[PBEsol on HSE06 geometries] HZO in Pc, No. 7, complex formed by an Y-for-Zr substitution and an Y-for-Zr substitution, polar orthorhombic phase, Hf and Zr in alternate (001) planes, charge -1, spin 1/2, about C1 symmetry, nucleus: Hf with 7 O at 2.05 to 2.21 Å, 2.17 Å from the atom with the most spin (remark: this charge is never the stable one): net spin within the atom's Voronoi cell = -0.010 electrons
[r²SCAN on HSE06 geometries] hafnium oxide in Pca21, No. 29, complex formed by H in an interstitial position and a N-for-O substitution, charge -1, spin 1/2, on the O site with 3 Hf at a mean 2.10 Å, about C1 symmetry, nucleus: Hf with 7 O at 2.07 to 2.39 Å, 3.21 Å from the atom with the most spin (remark: this charge is never the stable one; the electron may be partly the host's own): net spin within the atom's Voronoi cell = 0.216 electrons